compound  space group  system  theory  remark  result
Zn2PH  P-6m2, #187  -  SCAN  doubtful: the average over energy may be far from the value at the Fermi level itself, and can even change the other way  DOS within ~0.2 eV of EF 0.040 states/eV per atom
NbWCSi  R3m, #160  +1.2% isotropic strain within the (0001) plane  r2SCAN meta-GGA  -  DOS within ~0.2 eV of EF 0.710 states/eV per atom; mean carrier speed at the Fermi energy 4.079 10⁵ m/s; energy difference ΔE with respect to the unstrained lattice 1.736 meV/atom; direction-averaged in-plane stress σip (positive for tension) 2.007 GPa
NbTaAsP  Pmm2, #25  +0.8% strain applied along the [010] axis  DFT (PBEsol)  -  DOS within ~0.2 eV of EF 0.148 states/eV per atom; energy difference ΔE with respect to the unstrained lattice 0.659 meV/atom; σ_uniaxial (tensile > 0) 1.708 GPa
Ir2Pt2SiGe3  Pm, #6  -  revTPSS  -  DOS within ~0.2 eV of EF 0.147 states/eV per atom
B2 LuAu  Pm-3m  -  r2SCAN meta-GGA  -  DOS within ~0.2 eV of EF 0.462 states/eV per atom; mean carrier speed at the Fermi energy 7.733 10⁵ m/s; Voigt–Reuss–Hill shear modulus 46.05 GPa; E_VRH 120.7 GPa; elastic stiffness coefficient c11 160.8 GPa; elastic stiffness coefficient c12 79.34 GPa
titanium(IV) selenide  -  2D sheet  PBE+SOC  -  DOS within ~0.2 eV of EF 0.307 states/eV per atom
TiPbTe3  Amm2, #38  -  DFT-LDA  doubtful  DOS within ~0.2 eV of EF 0.461 states/eV per atom
SnH4  Cmcm  -  DFT-LDA  -  DOS within ~0.2 eV of EF 0.142 states/eV per atom